Simulation summary

| formula | space group | case | theory | work function [eV] |
|---|---|---|---|---|
| Sc5Ga3 | I4/mcm | (102) surface | r2SCAN+rVV10 | 3.84 |
| Ac4 Pt3 Te1(10-16) surface | P63/mmc, No. 194 | - | r²SCAN | 3.13 |
| Ni3 Ru1 Sc4(1 0 4) surface | P4/mmm, No. 123 | nonmagnetic calculation | r²SCAN | 3.78 |
| Zr4NbGa3 | I4/mcm | (100) surface | r²SCAN | 3.73 |